the palladium rhodium selenide PdRhSe3 (No. 148) was studied in r²SCAN, where its Re ε_r at 633 nm wavelength equals 0.35 and its ε_2 at 633 nm equals 21.